{"formula": "SrPbW2O8", "sg": "I-4", "xc": "AK13", "mh* (harmonic average over directions) [m₀]": 2.521}